First-principles data

## amorphous Ga-Zn oxide (Ga:Zn = 1:5), O atom (bonded to 1 Ga and 2 Zn at 1.79 to 1.98 Å), defect-free, quenched sample 2
LAK on r2SCAN geometries results
remark: such values missed their lab check; a learned potential made the glass
oxygen-17 quadrupolar coupling C_Q: 3.71 MHz